Computed values

Calculations on a shorted capacitor of polar (Pca21) Hf0.5Zr0.5O2 (001) on Ti-ended TiN(111) and under Pd(111) (8 cation planes thick, ordered alloy, rock-salt TiN and fcc Pd strained to fit the film, abrupt single-domain model, polarization counted from cubic fluorite, polarized toward the top interface, at the interface that the polarization points toward) with r2SCAN+rVV10 (remark: not checked against measurements; the top electrode is strained by up to 5.4%; the film reconstructed here) yield an areal density of contacts from the film's O to the electrode's Pd of 7.6 per nm², a shortest length of contacts from the film's O to the electrode's Pd of 2.34 Å, a mean length of contacts from the film's O to the electrode's Pd of 2.36 Å, an areal density of contacts from the film's Zr to the electrode's Pd of 15.1 per nm², a shortest length of contacts from the film's Zr to the electrode's Pd of 2.74 Å and a mean length of contacts from the film's Zr to the electrode's Pd of 3.03 Å.